Simulation summary

Task: estimate the GGA-PBEsol result for a single Sn adatom on clean GaN(10$\bar{1}$0) (remark: the same calculation in r2SCAN+rVV10 missed its lab check on barriers).
Answer: minimum activation energy for surface diffusion by hopping 0.373 eV and activation energy for surface diffusion by hopping, second-lowest-barrier direction 1.421 eV

Q: What does rev-vdW-DF2 give for a single Co adatom on bare rutile TiO2(110) (remark: the same calculation in r2SCAN+rVV10 missed its lab check on barriers; the adatom is metastable, as it's lower once it enters or rearranges the surface; depends on the slab's thickness)?
A: The minimum activation energy for surface diffusion by hopping is 0.586 eV and the activation energy for surface diffusion by hopping, second-lowest-barrier direction is 0.961 eV.

Q: What does RPBE give for a single W adatom on Cu(111) with Si in a quarter of its top layer (remark: not checked against measurements; functionals disagree on its spin; the added element's arrangement is assumed)?
A: The minimum activation energy for surface diffusion by hopping is 1.074 eV and the exchange-mechanism migration barrier of the adatom at the surface is 0.487 eV.

Task: estimate the RPBE result for C adatom on bare WC(0001), W-terminated (remark: the same calculation in r2SCAN+rVV10 missed its lab check on barriers).
Answer: minimum activation energy for surface diffusion by hopping 0.622 eV

Q: What does RPBE give for an isolated Mn adatom on Au(111) under 3% biaxial compressive strain (remark: not checked against measurements; the adatom is metastable, as it's lower once it enters or rearranges the surface)?
A: The minimum activation energy for surface diffusion by hopping is 0.021 eV.

Task: estimate the r2SCAN+rVV10 in VASP result for a single Bi adatom on a MoTe$_{2}$ monolayer (remark: this method missed its lab check on barriers).
Answer: minimum activation energy for surface diffusion by hopping 0.040 eV

Task: estimate the RPBE result for a lone W adatom on two epitaxial Pd monolayers strained to the in-plane lattice of the underlying Ru(0001) (remark: not checked against measurements; the added element's arrangement is assumed).
Answer: minimum activation energy for surface diffusion by hopping 0.177 eV and exchange-mechanism migration barrier of the adatom at the surface 0.521 eV

Q: What does rev-vdW-DF2 give for a single Pd adatom on bare AlN(10-10) (remark: the same calculation in r2SCAN+rVV10 missed its lab check on barriers)?
A: The minimum activation energy for surface diffusion by hopping is 0.481 eV and the activation energy for surface diffusion by hopping, second-lowest-barrier direction is 0.800 eV.

Q: What does r2SCAN+rVV10 give for Co/Pt(111) (single adatom, 3% biaxial tensile strain) (remark: not checked against measurements; the slab's magnetism may be an artefact)?
A: The minimum activation energy for surface diffusion by hopping is 0.226 eV.

Task: estimate the r2SCAN+rVV10 result for an isolated Co atom on the clean (10$\bar{1}$0) surface of wurtzite-phase ZnO (remark: this method missed its lab check on barriers; functionals disagree on its spin).
Answer: minimum activation energy for surface diffusion by hopping 0.310 eV and activation energy for surface diffusion by hopping, second-lowest-barrier direction 1.216 eV

Task: estimate the GGA-PBEsol result for an individual Ge atom on the (100) surface of Ta (remark: the same calculation in r2SCAN+rVV10 missed its lab check on barriers).
Answer: minimum activation energy for surface diffusion by hopping 2.074 eV and exchange-mechanism migration barrier of the adatom at the surface 2.373 eV

Q: What does GGA-PBEsol give for a lone Co adatom on two epitaxial Cu monolayers strained to the in-plane lattice of the underlying Rh(111) (remark: not checked against measurements; the added element's arrangement is assumed)?
A: The minimum activation energy for surface diffusion by hopping is 0.038 eV and the exchange-mechanism migration barrier of the adatom at the surface is 0.318 eV.

Task: estimate the r2SCAN+rVV10 result for an individual Co adatom on Ir(111) in the presence of 0.25 ML of coadsorbed C (remark: not checked against measurements; the search for paths was incomplete; a lower route may have been missed; the added element's arrangement is assumed).
Answer: minimum activation energy for surface diffusion by hopping 1.379 eV

Q: What does rev-vdW-DF2 give for a single gold atom supported on bare m-ZrO$_{2}$($\bar{1}$11) (remark: the same calculation in r2SCAN+rVV10 missed its lab check on barriers)?
A: The minimum activation energy for surface diffusion by hopping is 0.302 eV and the activation energy for surface diffusion by hopping, second-lowest-barrier direction is 0.427 eV.

Q: What does rev-vdW-DF2 give for a single Sn adatom on bare tetragonal W2N(001), of the β-Mo2N type (remark: the same calculation in r2SCAN+rVV10 missed its lab check on barriers; the surface is metastable, as it has a lower form)?
A: The minimum activation energy for surface diffusion by hopping is 1.191 eV.

Task: estimate the RPBE result for an individual Sn atom on the (0001) surface of Hf (remark: the same calculation in r2SCAN+rVV10 missed its lab check on barriers; the slab's magnetism may be an artefact).
Answer: minimum activation energy for surface diffusion by hopping 0.162 eV

Task: estimate the r2SCAN+rVV10 result for a single Zn adatom on clean NiAl(110) (remark: this method missed its lab check on barriers; a lower route may have been missed).
Answer: minimum activation energy for surface diffusion by hopping 0.394 eV and activation energy for surface diffusion by hopping, second-lowest-barrier direction 0.527 eV

Q: What does HSE06//r2SCAN+rVV10 give for a single Ir adatom on a MoS$_{2}$ monolayer (remark: the same calculation in r2SCAN+rVV10 missed its lab check on barriers)?
A: The minimum activation energy for surface diffusion by hopping is 1.041 eV.

Q: What does GGA-PBEsol give for an individual F atom on the (0001) surface of Mg (remark: the same calculation in r2SCAN+rVV10 missed its lab check on barriers)?
A: The minimum activation energy for surface diffusion by hopping is 0.224 eV.

Task: estimate the r2SCAN+rVV10 result for an individual Re atom on the (111) surface of Al (remark: this method missed its lab check on barriers; the adatom is metastable, as it's lower once it enters or rearranges the surface; functionals disagree on its spin).
Answer: minimum activation energy for surface diffusion by hopping 0.280 eV and exchange-mechanism migration barrier of the adatom at the surface 0.100 eV

Q: What does HSE06//r2SCAN+rVV10 give for a single Al adatom on bare GaAs(110) (remark: the same calculation in r2SCAN+rVV10 missed its lab check on barriers)?
A: The minimum activation energy for surface diffusion by hopping is 0.217 eV and the activation energy for surface diffusion by hopping, second-lowest-barrier direction is 0.697 eV.

Task: estimate the GGA-PBEsol result for a single Ag adatom on 3%-biaxially-tensile-strained graphene (remark: the same calculation in r2SCAN+rVV10 missed its lab check on barriers).
Answer: minimum activation energy for surface diffusion by hopping 0.014 eV

Q: What does rev-vdW-DF2 give for an isolated Ir adatom on a 1T-HfSe$_{2}$ monolayer (remark: the same calculation in r2SCAN+rVV10 missed its lab check on barriers)?
A: The minimum activation energy for surface diffusion by hopping is 0.497 eV.

Task: estimate the RPBE result for an individual Ta atom on the (211) surface of W (remark: the same calculation in r2SCAN+rVV10 missed its lab check on barriers).
Answer: minimum activation energy for surface diffusion by hopping 0.684 eV, activation energy for surface diffusion by hopping, second-lowest-barrier direction 2.996 eV and exchange-mechanism migration barrier of the adatom at the surface 1.911 eV